Simulation summary

transition-state theory on HSE06-D3(BJ)//r2SCAN+rVV10 gives the reaction O-SnMe3* + H2O → O-SnMe2(OH)* + CH4 (co-reactant's ligand exchange; following O-H* + SnMe4 → O-SnMe3* + CH4; the grafted Sn is bonded to one O of the surface) on α-cristobalite SiO2(101) with 4.9 single silanols per nm² (1.63 nm² cell) (remark: r2SCAN+rVV10 missed its lab check on barriers) a base-10 log of the elementary-step rate constant, in s⁻¹, from the adsorbed initial state at 300 °C of -0.4 and a base-10 log of the elementary-step rate constant, in s⁻¹, from the adsorbed initial state at 400 °C of 1.6.
transition-state theory on r2SCAN+rVV10 gives the reaction Si-H* + SiH3(NSi2H6) → Si-NSi2H6* + SiH4 (ligand's swap with surface hydrogen) on H/Si(100)-(2×1) with one H at each end of every dimer (1.18 nm² supercell) (remark: not checked against measurements) a base-10 log of the elementary-step rate constant, in s⁻¹, from the adsorbed initial state at 300 °C of -3.9 and a base-10 log of the elementary-step rate constant, in s⁻¹, from the adsorbed initial state at 400 °C of -1.7.
transition-state theory on rev-vdW-DF2//r2SCAN+rVV10 predicts that the reaction SnH4(g) → SnH3* + H* (dissociative adsorption) at the two atoms of one dimer (bare Ge and bare Ge) on clean Si(001)-2×1 (2.36 nm² cell) (remark: r2SCAN+rVV10 missed its lab check on barriers) has a log10[k(800 °C)/s⁻¹], starting from the adsorbed state of 9.9 and a log10[k(1000 °C)/s⁻¹], starting from the adsorbed state of 10.2.
transition-state theory on HSE06-D3(BJ)//r2SCAN+rVV10 gives the reaction F* + H* → HF(g) (recombinative desorption) at two neighbouring top atoms (Ge-F and Ge-H) on H-covered Ge(111) surface, apart from the reacting sites (1.25 nm² surface cell) (remark: r2SCAN+rVV10 missed its lab check on barriers) a log10 of the rate constant in s⁻¹ at 300 °C of -3.5, a log10 of the rate constant in s⁻¹ at 400 °C of -1.1 and a log10 of the rate constant in s⁻¹ at 500 °C of 0.8.
transition-state theory on rev-vdW-DF2//r2SCAN+rVV10 gives the reaction N-GaMe2* + N2H4 → N-GaMe(NHNH2)* + CH4 (co-reactant's ligand exchange; following N-H* + GaMe3 → N-GaMe2* + CH4; the grafted Ga is bonded to one N and one NH2 of the surface) on β-Si3N4(0001) with 6.0 NH2 and 6.0 NH per nm² (1.50 nm² cell) (remark: r2SCAN+rVV10 missed its lab check on barriers) a base-10 log of the elementary-step rate constant, in s⁻¹, from the adsorbed initial state at 100 °C of -4.8, a base-10 log of the elementary-step rate constant, in s⁻¹, from the adsorbed initial state at 200 °C of -1.0, a base-10 log of the elementary-step rate constant, in s⁻¹, from the adsorbed initial state at 300 °C of 1.5 and a base-10 log of the elementary-step rate constant, in s⁻¹, from the adsorbed initial state at 400 °C of 3.2.